Calculated properties

Compound, System, Functional, Remark, "Infrared intensity (per cell, field normal to the surface) [km/mol]"
a-SiO2 (4.1 OH/nm²), "band of the symmetric Si-O stretch of OH bonded to Si (one mode per cell) at the reacting site before the step O-H* + (O)2Hf(C5H5)(NMe2)* → (O)3Hf(C5H5)* + HNMe2 (earlier: HfCp(NMe2)3 binds at O-H and loses NMe2 as HNMe2, then the grafted group loses NMe2 as HNMe2 to another O-H), in-plane cell area of 1.5 nm²", rev-vdW-DF2, "not checked against measurements; one small patch, and a learned potential made the glass", 34